| crystal | symmetry | system | method | remark | result |
|---|---|---|---|---|---|
| hydroxylated m-HfO2(-111) with 2.3 terminal and 2.3 bridging OH groups per nm² | - | band of the antisymmetric Hf-O stretch of O bonded to two Hf (mixed with the skeletal bend at Hf bonded to seven O; one mode per cell) at the reacting site after the step O-H* + Hf(OMe)4 → O-Hf(OMe)3* + MeOH, A_cell = 1.3 nm² | r²SCAN+rVV10 | such values missed their lab check in r2SCAN+rVV10; the product may have lower forms | harmonic wavenumber 700 cm-1 |
| (OH + H)/Si(100)-(2×1) with one pair on every dimer and all pairs oriented alike along the row | - | band of the Si-H stretch of SiH bonded to three Si (one mode per cell) at the reacting site after the step O-H* + HfCl4 → O-HfCl3* + HCl, A_cell = 1.2 nm² | DFT-PBEsol | the product may have lower forms | harmonic wavenumber 2112 cm-1 |
| alpha-quartz SiO2 | No. 154 | Si-site vacancy neighboring a H interstitial defect, charge +1, C1 symmetry, local vibrational mode: the 2nd highest of 3 found about its light atoms, mainly a stretch of O-O | RPBE at r²SCAN's lattice | its lab check passed, but had no case like this; further local modes may be missing; may depend on the cell's size and k-points | harmonic wavenumber 1567 cm-1 |
| β-Si3N4 | - | antisite Si on the N sublattice neighboring a substitutional Ti impurity at the Si site, charge +3, Cs symmetry, local vibrational mode: the 2nd highest of 4, mostly of atoms other than the defect's Si, in a phonon gap | DFT (r2SCAN) | its lab check passed, but had no case like this | harmonic wavenumber 827 cm-1; harmonic wavenumber (³⁰Si in place of ²⁸Si at the defect's Si) 826 cm-1 |
| zinc-blende SiGe | F-43m | interstitial B, an ordered alloy, charge -1, Cs symmetry, local vibrational mode: the 2nd highest of 5 found about its light atoms | DFT (r2SCAN) | the defect has a further local mode, which wasn't calculated; may depend on the cell's size and k-points | harmonic wavenumber 662 cm-1; harmonic wavenumber (¹⁰B in place of ¹¹B at the defect's B) 688 cm-1 |
| hydroxylated wurtzite ZnO(0001) surface at a bridging OH coverage of 5.6 nm⁻² | - | band of the skeletal bend at Mo bonded to Cl and four O (mixed with the Zn-O stretch of O bonded to Mo and Zn; the higher in wavenumber of 2 such; one mode per cell) at the reacting site after the step O-H* + MoO2Cl2 → O-MoO2Cl* + HCl, A_cell = 1.1 nm² | rev-vdW-DF2 | such values missed their lab check in r2SCAN+rVV10; the slab has an unscreened polarization field; the product may have lower forms | harmonic wavenumber 399 cm-1 |
| hydroxylated α-Al2O3(0001) with a bridging OH density of 15.3 nm⁻² | - | gain peak (mostly the antisymmetric C-H stretch of CH3 bonded to C; the higher in wavenumber of 2 such) in the infrared difference spectrum (after less before, reacting groups only, field normal to the surface, 20 cm-1 line width) of the step O-H* + Hf(MeCp)2Me(OMe) → O-Hf(MeCp)2(OMe)* + CH4, A_cell = 1.4 nm² | r²SCAN+rVV10 | such values missed their lab check in r2SCAN+rVV10; the product may have lower forms | harmonic wavenumber 3079 cm-1 |
| 4H-SiC | No. 186 | substitutional B impurity at the Si site neighboring a C interstitial, 4H polytype, charge 0, Cs symmetry, local vibrational mode: the 2nd highest of 5 | PBEsol at r²SCAN's lattice | - | harmonic wavenumber 1064 cm-1 |
| hydroxylated bixbyite In2O3(111), with 3.4 bridging OH per nm² | - | band of the O-H stretch of OH bonded to two In (3 modes per cell), 1.8 nm² cell | r²SCAN+rVV10 | such values missed their lab check in r2SCAN+rVV10 | harmonic wavenumber (intensity-weighted mean) 3802 cm-1; anharmonic wavenumber (Morse estimate) 3614 cm-1; harmonic wavenumber with D in place of H 2768 cm-1 |
| saturated AlN(10-10) with one Al–NH2 bond per topmost Al and one N–H bond per topmost N | - | band of the scissor of NH2 bonded to Al (2 modes per cell) at the reacting site after the step N-H* + Hf(NMe2)4 → N-Hf(NMe2)3* + HNMe2, A_cell = 0.9 nm² | DFT-PBEsol | the product may have lower forms | harmonic wavenumber (intensity-weighted mean) 1500 cm-1 |
| GaN(0001) slab with its topmost Ga atoms present as 75% Ga–OH and 25% Ga–H2O | - | band of the O-H stretch of hydrogen-bonded OH2 bonded to Ga (the highest in wavenumber of 5 such; one mode per cell), A_cell = 1.0 nm² | DFT-PBEsol | the slab has an unscreened polarization field | harmonic wavenumber 2814 cm-1 |